{"formula": "ordered Ge0.125Si0.875", "sg": "P-43m", "case": "under biaxial strain of -0.75% in the (001) plane", "xc": "Tersoff (force field)", "remark": "without LO-TO splitting", "maximum zone-center phonon frequency (no LO-TO splitting) [cm^-1]": 534}
{"formula": "ScInN2", "sg": "P4/mmm", "case": "-0.5% uniaxial strain along [100]", "xc": "mBJ", "calculated E_g^dir [eV]": 2.041}